Relaxed structures from a DFT study of an ordered monolayer of the phosphonic acid C18H39O3P (R-PO(OH)2 → RPO3H* + ½ H2, R = octadecyl) on bare RuAl(110)

They can include metastable forms, forms that only their symmetry keeps from distorting, and reference structures, such as a clean host or a free molecule. Many lattices were held, and may come from another functional. Learned potentials proposed many of the starting structures, and made any amorphous part.

A slab (8 Al, 18 C, 38 H, 3 O, 1 P and 8 Ru atoms), relaxed in rev-vdW-DF2 with the first 8 atoms held:
76
Lattice="-2.9768 4.2098 0 -2.9768 -4.2098 0 0 0 54" pbc="T T F"
Ru -2.977 -2.105 1
Al -4.465 0 1
Al -1.488 0 1
Ru -2.977 2.105 1
Al -1.488 -2.105 3.105
Ru -2.977 0 3.105
Ru 0 0 3.105
Al -1.488 2.105 3.105
Ru -2.948 -2.088 5.215
Al -4.501 -0.011 5.198
Al -1.46 0.01 5.209
Ru -3.001 2.089 5.235
Al -4.45 -2.095 7.239
Ru -3.006 -0.032 7.238
Ru -2.993 -4.172 7.374
Al -1.49 -2.092 7.463
O -3.684 1.592 9.148
O -0.187 -0.147 9.674
H -1.202 1.306 10.117
P -3.07 2.611 10.145
O -4.52 -2.003 10.405
H -2.024 -1.677 11.502
H -3.883 0.235 11.532
C -3.925 2.389 11.717
C -3.662 0.996 12.301
H -3.612 3.189 12.411
H -2.585 0.899 12.535
H -2.578 -3.436 13.333
H -4.337 -1.449 13.331
C -4.473 0.696 13.561
C -4.156 -0.692 14.118
H -3.072 -0.753 14.341
H -4.273 1.463 14.334
H -1.829 1.013 15.104
H -3.056 3.216 15.156
C -4.948 -1.057 15.372
C -1.636 1.759 15.9
H -3.527 -2.513 16.108
H -4.757 -0.306 16.164
H -2.284 -0.767 16.855
H -3.501 1.44 16.952
C -2.415 1.37 17.155
C -2.079 -0.033 17.659
H -0.992 -0.103 17.856
H -2.213 2.106 17.958
H -2.722 -2.568 18.61
H -3.936 -0.359 18.722
C -2.848 -0.43 18.917
C -2.512 -1.835 19.414
H -1.424 -1.908 19.606
H -2.641 0.302 19.722
H -0.177 -0.162 20.374
H -4.365 -2.158 20.483
C -3.276 -2.232 20.675
C -2.942 -3.636 21.175
H -4.831 0.5 21.368
H -3.065 -1.499 21.478
H -1.821 0.259 22.242
H -3.588 2.253 22.152
C -0.733 0.185 22.437
C -3.379 2.994 22.948
H -2.292 2.921 23.147
H -3.5 -3.286 23.235
H -2.262 -1.517 24.011
H -4.053 0.471 23.957
C -1.176 -1.592 24.211
C -3.826 1.223 24.738
H -2.737 1.143 24.923
H -0.966 -0.846 25.002
H -2.693 -3.267 25.831
H -4.463 -1.299 25.797
C -4.582 0.868 26.019
C -4.242 -0.523 26.55
H -3.17 -0.601 26.796
H -4.357 1.626 26.792
H -4.815 -0.766 27.459

A slab (8 Al, 18 C, 38 H, 3 O, 1 P and 8 Ru atoms), relaxed in rev-vdW-DF2 with the first 8 atoms held:
76
Lattice="-2.9768 4.2098 0 -2.9768 -4.2098 0 0 0 54" pbc="T T F"
Ru -2.977 -2.105 1
Al -4.465 0 1
Al -1.488 0 1
Ru -2.977 2.105 1
Al -1.488 -2.105 3.105
Ru -2.977 0 3.105
Ru 0 0 3.105
Al -1.488 2.105 3.105
Ru -2.978 -2.121 5.215
Al -4.442 -0.001 5.233
Al -1.511 -0.002 5.233
Ru -2.975 2.118 5.203
Ru -5.928 0.016 7.348
Al -4.44 2.137 7.269
Al -1.513 2.066 7.283
Ru -3.008 -0.019 7.419
O -5.83 0.077 9.446
O -3.233 -0.229 9.611
H -2.086 -1.636 10.115
P -4.53 0.362 10.203
O -4.324 1.946 10.357
H -1.837 1.862 11.325
C -4.765 -0.238 11.887
H -5.833 -0.043 12.082
H -3.359 -1.855 12.216
C -4.454 -1.715 12.157
H -4.191 0.412 12.568
H -2.01 -0.075 13.103
H -3.234 2.158 13.354
C -2.137 2.059 13.468
C -1.796 0.642 13.921
H -0.709 0.564 14.112
H -4.836 -1.441 14.272
H -2.438 -1.91 14.838
H -3.645 0.303 14.995
C -2.555 0.223 15.179
C -2.223 -1.19 15.652
H -1.135 -1.27 15.842
H -2.339 0.942 15.994
H -2.871 -3.736 16.588
H -4.076 -1.521 16.719
C -2.988 -1.599 16.909
C -2.656 -3.008 17.395
H -4.545 1.123 17.586
H -2.774 -0.874 17.719
H -3.301 2.875 18.344
H -1.533 0.879 18.465
C -3.422 -3.407 18.655
C -3.089 3.606 19.149
H -4.977 -0.679 19.341
H -3.208 -2.677 19.461
H -3.739 1.071 20.103
H -1.965 -0.923 20.22
C -0.877 -1 20.41
C -3.521 1.804 20.905
H -2.432 1.727 21.092
H -0.662 -0.269 21.214
H -4.173 -0.728 21.88
H -2.394 -2.717 21.985
C -4.282 1.415 22.171
C -3.952 0.011 22.676
H -2.863 -0.067 22.862
H -4.063 2.15 22.97
H -1.639 1.697 23.692
H -2.824 3.919 23.759
C -4.712 -0.365 23.947
C -4.379 -1.761 24.47
H -3.289 -1.84 24.642
H -4.493 0.381 24.736
H -2.029 -0.071 25.525
H -3.233 2.175 25.586
C -2.144 2.094 25.76
C -1.803 0.699 26.281
H -4.882 -1.361 26.532
H -0.731 0.618 26.522
H -2.372 0.452 27.191

A slab (8 Al, 18 C, 38 H, 3 O, 1 P and 8 Ru atoms), relaxed in rev-vdW-DF2 with the first 8 atoms held:
76
Lattice="5.9535 0 0 0 4.2098 0 0 0 54" pbc="T T F"
Al 1.488 0 1
Al 4.465 0 1
Ru 0 2.105 1
Ru 2.977 2.105 1
Ru 0 0 3.105
Ru 2.977 0 3.105
Al 1.488 2.105 3.105
Al 4.465 2.105 3.105
Ru 0.02 2.106 5.221
Ru 2.96 2.102 5.226
Al 1.511 4.208 5.206
Al 4.451 4.207 5.177
Ru 5.937 4.203 7.22
Al 4.449 2.108 7.283
Ru 2.996 4.2 7.353
Al 1.482 2.11 7.467
O 1.191 1.905 9.348
O 2.946 0.057 9.532
H 0.646 3.129 10.087
P 1.787 0.758 10.224
O 0.564 4.02 10.582
H 3.886 2.757 11.244
H 4.419 1.141 11.737
C 2.27 1.412 11.828
C 3.699 1.946 11.97
H 1.533 2.191 12.091
H 2.109 0.584 12.541
H 5.686 3.601 13.024
C 3.893 2.45 13.403
H 3.215 3.307 13.583
H 0.025 1.975 13.669
C 5.318 2.859 13.758
H 3.562 1.661 14.109
H 1.305 0.324 14.855
C 5.427 3.426 15.172
H 4.778 0.109 15.261
H 1.548 2.901 15.494
C 0.899 3.795 15.576
H 5.024 2.687 15.894
H 2.842 1.245 16.672
C 0.997 0.158 16.987
H 0.354 1.056 17.066
H 3.065 3.827 17.327
C 2.424 0.518 17.398
H 0.582 3.635 17.708
H 4.363 2.188 18.494
C 2.518 1.101 18.806
H 1.876 2.001 18.875
H 4.585 0.561 19.149
C 3.944 1.461 19.219
H 2.098 0.374 19.53
H 5.879 3.136 20.323
C 4.036 2.044 20.628
H 3.392 2.942 20.698
H 0.151 1.507 20.971
C 5.461 2.406 21.044
H 3.617 1.316 21.352
H 1.429 4.094 22.165
C 5.549 2.981 22.456
H 4.899 3.875 22.532
H 1.67 2.46 22.793
C 1.018 3.351 22.877
H 5.135 2.246 23.175
H 2.919 0.843 24.026
C 1.101 3.911 24.297
H 0.443 0.588 24.38
H 3.182 3.409 24.618
C 2.519 0.08 24.723
H 0.692 3.165 25.006
H 4.42 1.788 25.88
C 2.603 0.612 26.154
H 1.923 1.478 26.259
H 4.706 0.153 26.516
C 4.02 1.016 26.559
H 2.222 4.05 26.85
H 4.053 1.421 27.582

A slab (20 Al, 36 C, 76 H, 6 O, 2 P and 20 Ru atoms), relaxed in rev-vdW-DF2 with the first 20 atoms held:
160
Lattice="2.9768 8.4196 0 -5.9535 4.2098 0 0 0 54" pbc="T T F"
Ru -2.977 2.105 1
Ru 0 2.105 1
Al -4.465 4.21 1
Al -1.488 4.21 1
Al 1.488 4.21 1
Ru -2.977 6.315 1
Ru 0 6.315 1
Al -1.488 8.42 1
Al 1.488 8.42 1
Ru -2.977 10.524 1
Ru 0 0 3.105
Al -1.488 2.105 3.105
Ru -2.977 4.21 3.105
Ru 0 4.21 3.105
Al -4.465 6.315 3.105
Al -1.488 6.315 3.105
Al 1.488 6.315 3.105
Ru -2.977 8.42 3.105
Ru 0 8.42 3.105
Al -1.488 10.524 3.105
Ru -2.994 2.125 5.196
Ru 0 2.122 5.208
Al -4.48 4.228 5.236
Al -1.484 4.213 5.245
Ru -2.981 6.301 5.205
Ru 0.027 6.299 5.201
Al -1.499 8.414 5.165
Al 1.5 8.434 5.164
Al -4.459 8.406 5.25
Ru -2.981 10.524 5.274
Al -1.532 2.131 7.249
Al -1.45 6.265 7.226
Ru -0.001 8.395 7.196
Al -4.477 6.32 7.317
Ru -2.874 8.338 7.321
Ru 2.874 8.477 7.307
Al -1.452 10.569 7.344
Ru -2.995 4.24 7.393
Ru -0.019 4.182 7.441
Al 1.471 6.228 7.395
O 2.051 7.124 9.054
O -1.883 9.833 9.09
O -0.312 4.015 9.596
O -2.912 4.111 9.582
H -1.661 6.601 9.882
P -2.846 10.665 9.992
H -4.172 3.689 10.308
P -1.585 4.441 10.311
H 1.607 4.766 10.437
O -1.554 6.014 10.673
O -2.031 11.726 10.806
H -2.305 1.785 10.985
C -3.745 9.614 11.115
H -0.637 1.793 11.576
H 1.48 6.05 11.638
H -2.048 8.331 11.624
H -4.135 6.994 11.681
C -1.662 2.129 11.818
C -1.698 3.662 11.921
C -2.955 8.743 12.101
H 0.347 7.981 12.286
H -2.655 3.993 12.361
H -0.89 4.038 12.569
C -3.857 7.596 12.569
H 1.153 3.817 12.954
H -4.479 4.971 13.047
H 1.968 8.081 13.003
H -2.615 9.351 12.96
C 0.915 8.393 13.144
C 0.832 9.916 13.121
H -2.313 6.26 13.288
H -0.215 10.229 13.3
C -3.277 6.673 13.637
H -0.046 5.838 13.677
H -1.556 1.903 13.968
C -4.247 5.537 13.972
H -5.211 5.972 14.3
H 1.542 5.992 14.448
C 0.37 7.81 14.447
H -1.947 11.301 14.382
C 0.48 6.292 14.54
H -3.054 7.253 14.555
H -0.691 8.107 14.562
H -2.77 4.15 14.748
C -3.75 4.572 15.047
H -0.486 3.742 15.075
C -4.728 3.43 15.325
H 0.906 8.265 15.303
H -2.726 12.271 15.637
C -0.097 5.727 15.837
H -2.439 9.179 15.751
H 1.087 3.917 15.866
C 0.022 4.209 15.943
H -1.161 6.02 15.922
H -3.564 5.13 15.986
H -0.284 10.446 16.075
C -1.256 10.873 16.391
H -0.949 1.659 16.452
H 0.418 6.194 16.7
C -2.235 9.738 16.686
H -3.207 10.164 17.004
H -2.91 7.067 17.134
C -0.569 3.638 17.231
H 0.618 1.83 17.254
C -0.448 2.119 17.327
H -4.03 3.01 17.327
H -1.634 3.929 17.307
H -0.76 8.345 17.436
H 1.555 7.981 17.826
C -1.731 8.77 17.756
H -0.064 4.101 18.103
C -2.705 7.635 18.064
H -3.677 8.06 18.382
H -3.356 4.958 18.519
C -1.045 1.54 18.608
H -2.831 12.362 18.628
H -2.111 1.828 18.68
C 2.056 8.44 18.702
H -1.524 9.334 18.687
H -1.222 6.254 18.824
C -2.197 6.675 19.139
H 1.077 5.877 19.218
C -3.166 5.536 19.446
H -0.546 2.001 19.485
H -4.145 5.958 19.747
H -3.822 2.872 19.912
C 1.46 7.862 19.984
H -3.303 10.266 20.003
C 1.585 6.343 20.085
H -1.997 7.243 20.069
H 0.394 8.149 20.054
H -1.691 4.163 20.235
C -2.668 4.588 20.536
H 0.659 3.774 20.629
C -3.643 3.452 20.839
H 1.958 8.326 20.859
H -4.624 3.878 21.124
H -1.348 9.227 21.279
C 1.003 5.773 21.378
H -3.733 8.194 21.432
C 1.149 4.257 21.498
H -2.478 5.166 21.462
H -0.067 6.046 21.45
H -2.185 2.077 21.657
C -3.166 2.504 21.939
H 0.239 1.668 22.038
H 1.497 6.256 22.244
C -1.173 9.787 22.218
H -2.152 10.216 22.503
C 0.559 3.69 22.788
H -0.512 3.96 22.845
C 0.712 2.173 22.898
H -2.995 3.078 22.871
H -4.178 6.091 22.907
H 0.273 8.374 23.034
C -0.695 8.826 23.305
H -1.413 8.006 23.467
H 1.044 4.177 23.654
H 0.246 1.778 23.814
H -0.561 9.35 24.265

A slab (20 Al, 36 C, 76 H, 6 O, 2 P and 20 Ru atoms), relaxed in rev-vdW-DF2 with the first 20 atoms held:
160
Lattice="2.9768 8.4196 0 -5.9535 4.2098 0 0 0 54" pbc="T T F"
Ru -2.977 2.105 1
Ru 0 2.105 1
Al -4.465 4.21 1
Al -1.488 4.21 1
Al 1.488 4.21 1
Ru -2.977 6.315 1
Ru 0 6.315 1
Al -1.488 8.42 1
Al 1.488 8.42 1
Ru -2.977 10.524 1
Ru 0 0 3.105
Al -1.488 2.105 3.105
Ru -2.977 4.21 3.105
Ru 0 4.21 3.105
Al -4.465 6.315 3.105
Al -1.488 6.315 3.105
Al 1.488 6.315 3.105
Ru -2.977 8.42 3.105
Ru 0 8.42 3.105
Al -1.488 10.524 3.105
Al -1.489 4.226 5.143
Ru -2.969 2.106 5.21
Ru 0.015 2.104 5.215
Al -4.491 4.205 5.227
Ru -0.006 6.344 5.215
Al -4.457 8.44 5.152
Al -1.487 8.438 5.222
Ru -2.979 10.532 5.21
Ru -2.987 6.316 5.27
Al 1.503 8.427 5.262
Ru -2.907 4.102 7.25
Ru -0.017 4.144 7.178
Al -1.443 2.032 7.311
Al -1.452 6.317 7.349
Al 1.45 6.328 7.298
Ru -3.063 8.454 7.264
Al -1.529 10.511 7.322
Al -4.458 6.214 7.418
Ru -0.025 8.469 7.386
Ru -2.97 12.593 7.471
O -3.813 7.166 9.034
O -1.603 5.932 9.273
H 0.133 5.972 9.675
O 1.111 6.202 9.699
O 2.703 8.192 9.695
O 0.106 8.544 9.675
P -2.729 6.685 10.041
P 1.336 7.749 10.18
H -1.234 8.263 10.337
H -2.651 3.755 10.603
H -4.555 5.407 10.779
O -2.093 7.897 10.813
C -3.567 5.621 11.224
C -2.852 4.303 11.543
H -0.796 4.979 11.758
H -0.789 2.487 11.915
H 1.504 5.51 12.006
C 1.231 7.668 11.99
H -3.561 3.68 12.114
H -3.724 6.22 12.137
H 0.157 7.809 12.205
H -2.123 10.583 12.169
C -1.567 4.454 12.353
H 1.75 8.554 12.395
C 1.718 6.369 12.663
C -1.036 3.096 12.808
C -2.763 10.54 13.07
H 1.032 3.609 13.179
H -1.761 5.088 13.241
H -2.557 8.4 13.21
H -1.85 2.56 13.333
H -5.247 5.301 13.463
H 1.106 6.22 13.571
C 0.179 3.171 13.728
H -0.292 9.44 13.716
H -2.527 11.435 13.678
C -2.444 9.276 13.874
C 0.58 1.811 14.295
H -3.278 6.502 14.521
H -0.831 7.101 14.474
C -1.05 9.253 14.499
H -0.03 3.867 14.565
H -3.501 4.015 14.743
H -3.197 9.158 14.678
H -0.247 1.411 14.912
C -4.092 6.057 15.123
H 1.422 8.059 15.071
C -0.735 7.931 15.204
H -0.952 10.085 15.222
C -3.657 4.68 15.616
H 0.837 5.726 15.846
C 0.651 7.882 15.847
H -1.568 5.166 15.868
H -4.231 6.734 15.989
H -1.504 7.738 15.977
H -1.794 2.67 16.06
H -4.476 4.221 16.203
H -2.851 10.896 16.383
C -2.384 4.708 16.457
C 0.952 6.565 16.561
H 0.75 8.717 16.567
C -1.95 3.327 16.938
H 0.142 3.797 17.201
H -3.399 8.568 17.159
C -3.603 10.721 17.176
H -2.536 5.372 17.332
H -0.099 1.302 17.402
H 0.195 6.392 17.35
H -2.772 2.866 17.52
H -1.139 9.525 17.713
C -0.681 3.347 17.786
H 2.467 7.345 17.895
C -3.292 9.401 17.882
C -0.259 1.964 18.275
H -1.692 7.199 18.501
C -1.895 9.353 18.503
H -4.122 6.641 18.557
H -0.834 4.014 18.658
H -4.338 4.152 18.749
H -4.049 9.218 18.668
H -1.089 1.511 18.852
C -4.95 6.189 19.134
H 0.566 8.152 19.066
C -1.589 8.037 19.219
H -1.784 10.191 19.217
C -4.528 4.805 19.623
H -0.018 5.836 19.871
C -0.197 7.991 19.851
H 0.844 2.643 20.007
H -2.454 5.304 19.956
H -2.353 7.86 20
H -2.677 2.796 20.132
H -5.365 4.339 20.177
H 2.25 6.759 20.421
C -3.286 4.834 20.512
C 0.096 6.679 20.581
H -0.089 8.834 20.56
C -2.848 3.456 21.004
C 1.488 6.619 21.21
H -0.768 3.954 21.269
H -4.326 8.668 21.259
H -3.48 5.49 21.384
H -0.667 6.522 21.366
H -0.935 1.444 21.491
H -3.67 2.993 21.583
H -2.039 9.563 21.733
C -1.58 3.494 21.858
H 1.612 7.467 21.911
C 1.769 5.311 21.952
C -1.134 2.115 22.343
C -2.778 9.449 22.546
H -2.647 7.274 22.635
H -1.742 4.162 22.725
H 1.021 5.175 22.757
H -0.211 2.175 22.943
H -1.911 1.64 22.966
H -2.624 10.31 23.223
C -2.512 8.145 23.298
H -1.485 8.106 23.696
H -3.206 8.027 24.146

A slab (20 Al, 36 C, 76 H, 6 O, 2 P and 20 Ru atoms), relaxed in rev-vdW-DF2 with the first 20 atoms held:
160
Lattice="2.9768 8.4196 0 -5.9535 4.2098 0 0 0 54" pbc="T T F"
Ru -2.977 2.105 1
Ru 0 2.105 1
Al -4.465 4.21 1
Al -1.488 4.21 1
Al 1.488 4.21 1
Ru -2.977 6.315 1
Ru 0 6.315 1
Al -1.488 8.42 1
Al 1.488 8.42 1
Ru -2.977 10.524 1
Ru 0 0 3.105
Al -1.488 2.105 3.105
Ru -2.977 4.21 3.105
Ru 0 4.21 3.105
Al -4.465 6.315 3.105
Al -1.488 6.315 3.105
Al 1.488 6.315 3.105
Ru -2.977 8.42 3.105
Ru 0 8.42 3.105
Al -1.488 10.524 3.105
Ru -0.009 2.101 5.18
Al -4.455 4.205 5.196
Al -1.481 4.201 5.201
Al 1.484 4.199 5.183
Ru -2.952 6.32 5.208
Ru 0.006 6.295 5.246
Al -1.485 8.417 5.172
Al 1.481 8.406 5.17
Ru -0.025 10.531 5.231
Ru -2.971 10.511 5.3
Al -4.452 6.284 7.242
Ru -0.02 8.46 7.238
Ru -0.013 0.046 7.254
Al -1.493 2.096 7.305
Ru -2.938 4.182 7.285
Ru 0.03 4.151 7.298
Ru -2.987 8.452 7.274
Al -1.493 6.358 7.387
Al 1.435 6.384 7.486
Al -1.455 10.579 7.625
O -2.08 5.618 9.085
O -0.014 4.135 9.538
O 1.724 6.63 9.517
O -1.682 10.416 9.588
H -4.338 8.3 9.67
O -3.328 8.472 9.667
P -1.132 4.996 10.148
P -3.057 10.007 10.107
H 0.316 6.553 10.455
H -1.342 2.11 10.805
H -3.111 3.894 10.777
O -0.471 6.187 10.979
C -2.151 4.056 11.299
C -1.547 2.707 11.713
C -3.173 10.047 11.914
H 0.511 3.334 12.003
H -2.987 7.882 12.044
H -5.49 5.046 12.08
H 1.714 6.042 12.112
H -2.346 4.701 12.174
H -0.632 8.698 12.215
H -2.318 2.155 12.278
H -2.61 10.93 12.265
C -0.282 2.806 12.564
C -2.755 8.765 12.664
C 0.222 1.426 12.988
C -1.293 8.701 13.103
H -1.186 6.563 13.332
H -3.667 6.148 13.384
H -0.6 0.886 13.496
H -0.488 3.415 13.466
H -3.921 3.626 13.549
H -3.392 8.686 13.562
H 1.131 7.522 13.735
H -1.048 9.611 13.686
C -4.515 5.674 13.911
C -1.02 7.46 13.955
C -4.093 4.295 14.415
C 0.388 7.402 14.546
H 0.546 5.247 14.603
H -2.011 4.793 14.721
H -4.733 6.327 14.78
H -1.759 7.413 14.778
H -2.215 2.29 14.881
H -4.926 3.842 14.986
H 0.539 8.261 15.228
H -3.127 10.394 15.152
C -2.837 4.321 15.285
C 0.668 6.1 15.3
C -2.398 2.938 15.761
C 2.057 6.041 15.936
H -3.745 8.092 15.979
H -0.318 3.438 16.074
H -0.1 5.959 16.085
H -0.522 0.935 16.22
H -3.014 4.974 16.163
H -3.226 2.462 16.321
H -1.462 9.023 16.497
C -1.145 2.963 16.634
H 2.176 6.89 16.636
C -3.616 8.943 16.678
C -0.707 1.577 17.103
H -2.059 6.723 17.326
C -2.218 8.88 17.293
H -4.579 6.278 17.425
H -1.325 3.609 17.516
H 1.578 4.59 17.471
H -4.79 3.776 17.57
H -1.537 1.098 17.658
H 0.223 7.646 17.844
C 0.543 1.596 17.981
C -1.931 7.57 18.028
H -2.087 9.728 17.993
C -4.979 4.418 18.453
C -0.531 7.508 18.642
H -0.368 5.352 18.687
H -2.901 4.908 18.789
H -2.687 7.422 18.823
H 0.361 2.243 18.863
H -3.086 2.411 18.929
H -2.838 12.361 19.002
H 1.909 6.271 19.221
C -3.735 4.433 19.339
H -0.4 8.361 19.336
C -0.247 6.204 19.386
C -3.302 3.046 19.811
C 1.146 6.144 20.014
H 1.279 3.988 20.081
H -1.24 3.562 20.192
H -3.922 5.077 20.221
H -1.011 6.058 20.174
H -1.443 1.045 20.324
H -1.167 10.978 20.339
H -2.383 9.088 20.596
C -2.077 3.074 20.724
H 1.274 7.002 20.701
C 1.416 4.844 20.771
C -1.632 1.692 21.203
C -3.143 8.977 21.393
H 0.443 2.194 21.499
H -3.038 6.816 21.474
H -2.295 3.713 21.603
H 0.654 4.72 21.564
H -2.691 12.314 21.709
H 0.519 9.634 21.764
H -0.735 7.692 21.938
C -0.376 1.73 22.075
H -2.998 9.835 22.077
C -2.883 7.676 22.154
C 0.066 0.35 22.56
C -1.477 7.591 22.75
H -0.551 2.395 22.942
H -1.366 5.417 22.855
H -3.632 7.565 22.962
H -4.978 4.619 23.179
H 2.255 8.286 23.164
H -1.314 8.455 23.422
C -1.227 6.291 23.512
H -0.203 6.245 23.916
H -1.926 6.184 24.357

A slab (20 Al, 36 C, 76 H, 6 O, 2 P and 20 Ru atoms), relaxed in rev-vdW-DF2 with the first 20 atoms held:
160
Lattice="-8.9303 8.4196 0 -2.9768 -4.2098 0 0 0 54" pbc="T T F"
Ru -2.977 -2.105 1
Al -4.465 0 1
Al -1.488 0 1
Ru -8.93 2.105 1
Ru -5.954 2.105 1
Ru -2.977 2.105 1
Al -10.419 4.21 1
Al -7.442 4.21 1
Al -4.465 4.21 1
Ru -8.93 6.315 1
Al -4.465 -2.105 3.105
Al -1.488 -2.105 3.105
Ru -5.954 0 3.105
Ru -2.977 0 3.105
Ru 0 0 3.105
Al -7.442 2.105 3.105
Al -4.465 2.105 3.105
Ru -8.93 4.21 3.105
Ru -5.954 4.21 3.105
Al -7.442 6.315 3.105
Al -4.465 4.207 5.146
Ru -2.986 -2.113 5.207
Al -4.455 -0.006 5.2
Al -1.501 -0.007 5.248
Ru -8.907 2.114 5.245
Ru -5.963 2.11 5.234
Ru -2.989 2.094 5.205
Al -10.415 4.213 5.224
Al -7.44 4.225 5.228
Ru -8.927 6.325 5.207
Ru -6.012 -0.057 7.236
Al -4.491 -2.108 7.276
Al -1.495 -2.107 7.273
Al -4.474 2.018 7.323
Ru -5.813 4.219 7.274
Al -7.444 6.328 7.299
Ru -2.994 -0.026 7.421
Ru -0.015 0.007 7.383
Al -7.374 2.225 7.424
Ru -8.925 4.265 7.356
O -7.803 1.658 9.166
O -0.135 0.104 9.514
O -2.743 -0.217 9.582
O -8.804 3.971 9.652
H -8.103 4.64 9.955
H -3.892 -1.615 10.107
P -1.468 0.402 10.198
P -8.722 2.417 10.176
O -4.67 -2.216 10.287
O -7.121 6.036 10.296
H -6.07 3.489 10.851
H -5.848 1.779 11.227
C -6.303 2.713 11.604
C -7.824 2.527 11.736
H -1.057 -1.253 11.818
C -1.425 -0.215 11.893
H -10.599 5.005 11.875
H -6.802 -0.34 12.15
H -2.481 -0.263 12.217
H -8.06 1.613 12.306
H -8.274 3.37 12.289
H -3.84 -2.544 12.792
H -3.724 2.226 12.77
C -10.994 4.646 12.844
C -3.584 -3.614 12.9
H -10.732 3.572 12.894
C -5.7 3.11 12.952
C -4.175 3.217 12.975
H -8.368 5.643 13.19
H -6.136 4.081 13.259
H -4.747 0.286 13.602
H -6.02 2.386 13.726
H -0.94 0.307 13.914
H -1.722 -1.953 13.954
C -10.363 5.401 14.016
C -8.845 5.305 14.133
H -4.68 -1.34 14.289
C -6.651 -0.454 14.318
H -8.55 4.247 14.267
C -5.133 -0.342 14.43
H -7.105 0.54 14.498
H -9.265 2.133 14.572
H -2.77 0.971 15.043
H -10.812 5.033 14.959
H -4.052 3.107 15.133
H -8.591 7.183 15.172
C -8.31 6.122 15.308
C -6.8 6.017 15.499
H -6.518 4.956 15.643
H -2.693 -0.668 15.7
C -4.661 0.229 15.768
C -3.14 0.332 15.868
H -5.11 1.229 15.923
H -7.231 2.825 15.963
H -8.817 5.796 16.238
H -3.718 -2.599 16.441
H -9.535 3.694 16.529
H -5.044 -0.404 16.592
C -9.264 2.631 16.678
C -7.756 2.515 16.889
H -7.487 1.453 17.045
H -0.673 -0.024 17.111
C -2.636 0.89 17.198
C -1.111 0.981 17.274
H -3.072 1.894 17.365
H -5.205 3.519 17.368
H -9.787 2.315 17.602
H -1.675 -1.955 17.85
H -7.506 4.41 17.899
H -3.007 0.258 18.028
C -7.247 3.347 18.063
C -5.742 3.217 18.289
H -5.485 2.153 18.452
H -10.547 4.835 18.532
C -3.577 -2.664 18.599
C -2.053 -2.577 18.684
H -4.011 -1.657 18.758
H -6.163 -0.016 18.79
H -7.782 3.046 18.985
H -5.482 5.112 19.3
H -8.573 7.12 19.284
H -0.978 0.922 19.432
C -5.235 4.047 19.467
C -6.711 -0.309 19.708
H -3.491 2.834 19.876
C -1.555 -2.004 20.011
H -8.53 5.487 19.96
C -8.962 6.496 20.112
H -1.987 -0.995 20.157
H -4.151 0.651 20.214
H -5.783 3.752 20.384
H -6.434 1.585 20.716
H -9.526 3.548 20.738
H -1.945 -2.62 20.845
C -6.2 0.518 20.887
C -4.701 0.353 21.129
H -4.471 -0.719 21.281
H -6.523 6.115 21.39
C -8.47 7.059 21.446
H -2.128 1.254 21.63
C -9.924 2.914 21.555
H -8.893 8.071 21.596
H -6.754 0.23 21.802
H -4.383 2.229 22.165
H -7.484 4.132 22.186
C -4.172 1.154 22.318
H -8.869 6.44 22.274
C -2.673 0.954 22.546
H -2.47 -0.125 22.678
H -7.465 2.506 22.906
C -9.431 3.453 22.899
C -7.906 3.512 22.995
H -9.855 4.461 23.062
H -4.725 0.866 23.232
H -5.296 -1.4 23.637
C -2.131 1.729 23.745
H -9.831 2.819 23.711
H -4.022 -2.622 23.863
H -7.572 3.942 23.953
H -2.616 1.402 24.679
